gaseous NEtMe2, name: ethyldimethylamine by binary-encounter-Bethe (BEB) theory on G0W0 levels//ωB97X-D3(BJ) (remark: this method missed its lab check) -> peak total electron-impact ionisation cross-section 14.6 Å²
gaseous ZnEt2(NH3), name: amminediethylzinc by binary-encounter-Bethe (BEB) theory on G0W0 levels//ωB97X-D3(BJ) (remark: this method missed its lab check) -> peak total electron-impact ionisation cross-section 19.2 Å²
gaseous Mo(NtBu), name: (tert-butylimido)molybdenum by binary-encounter-Bethe (BEB) theory on G0W0 levels//ωB97X-D3(BJ) (remark: not checked against measurements; a ground state's spin is unsure) -> peak total electron-impact ionisation cross-section 21.1 Å², energy of the electron-impact ionisation cross-section maximum 66 eV
gaseous BaBr, name: barium monobromide by binary-encounter-Bethe (BEB) theory on G0W0 levels//ωB97X-D3(BJ) (remark: this method missed its lab check; too low, as an outer core shell is left out) -> peak total electron-impact ionisation cross-section 11.6 Å²
gaseous CH2FBr, name: bromofluoromethane by binary-encounter-Bethe (BEB) theory on G0W0 levels//ωB97X-D3(BJ) (remark: this method missed its lab check) -> peak total electron-impact ionisation cross-section 7.70 Å²
gaseous RuCl2, name: ruthenium dichloride by binary-encounter-Bethe (BEB) theory on G0W0 levels//ωB97X-D3(BJ) (remark: not checked against measurements) -> peak total electron-impact ionisation cross-section 12.4 Å², energy of the electron-impact ionisation cross-section maximum 70 eV
gaseous PS2, name: phosphorus disulfide by binary-encounter-Bethe (BEB) theory on G0W0 levels//ωB97X-D3(BJ) (remark: this method missed its lab check) -> peak total electron-impact ionisation cross-section 11.2 Å²
gaseous BMe(OtBu), name: (tert-butoxo)(methyl)boron by binary-encounter-Bethe (BEB) theory on G0W0 levels//ωB97X-D3(BJ) (remark: this method missed its lab check) -> peak total electron-impact ionisation cross-section 18.4 Å²